Calculated properties

Compound & Space group & System & Functional & Result \\
\hline
MoW$_{2}$NbS$_{8}$ & P-6m2 & - & r²SCAN+rVV10 & mean atomic volume 18.4 A^3/atom \\
V$_{2}$SbPSe$_{6}$ & - & sheet & PBE & magnetization M 0.40 Bohr magnetons per atom \\